Simulation summary

Task: estimate the r2SCAN shifted to the HSE06 gap + SOC result for PbC4NH5S2 (space group P-1, no. 2).
Answer: threshold energy for direct absorption of 1 per micrometer 2.84 eV, calculated absorption onset energy minus bandgap 0.15 eV, threshold energy for direct absorption of 10 per micrometer 2.94 eV, 589 nm absorption coefficient due to k-conserving transitions 0.00 per μm and ideal PCE at 0.5 μm absorber thickness (direct transitions only) 6.1 %